First-principles data

| crystal | symmetry | method | formation enthalpy [eV per atom] |
|---|---|---|---|
| As1 Bi2 O10 P1 Pb2 | P1, no. 1 | MACE-MPA-0 (machine-learned potential) | -1.72 |